compound	symmetry	system	functional	remark	surface energy γ [J/m^2]
rhombohedral Cu2Ni3Ge2	R-3m, rhombohedral	(0001) facet, thickness t = 12.3 Å	optPBE-vdW	doubtful: it includes the strain energy of another functional's geometry	1.20
K2SiH6	P-3m1	(11-20) surface, 5.3 Å film	HSE	-	0.36
LaRhGe2	Cmcm	(001) surface, 8.7 Å film	r2SCAN+D3(BJ)-ATM	-	1.29
perovskite YRuO3	-	(100) facet, thickness t = 11.6 Å	PET-OMat-S (machine-learned potential)	-	1.40